formula, system, theory, remark, result
elementary step Ru(CH₂CHCHCH₂)(CO)₃* + O* → Ru(CO)₃* + CH₂CHCHCH₂O* on Ru(0001), -, rev-vdW-DF2, this method puts whole depositions too far uphill, reaction energy at infinite separation of the adsorbed species 0.88 eV
elementary step CHCCHCHCHO* + O* → CHCCHCHCO* + OH* on Mo(110), -, RPBE//rev-vdW-DF2, not checked against measurements, reaction energy at infinite separation of the adsorbed species 0.50 eV
amorphous SiO2 with 4.1 OH per nm², "reaction C4H7O2* + H* → C3H8 + CO2* at a full inhibitor layer of butanoic acid (bound by nPrCOOH + OH* → C4H7O2* + H2O; 3.4 per nm²), 1.45 nm² cell", optB88-vdW//r²SCAN+rVV10, r2SCAN+rVV10 missed its lab check on layers' densities and losses; one patch of a glass that a learned potential made; the gaseous product is hardly bound there; the slab has a lower form, reaction energy excluding product desorption 2.52 eV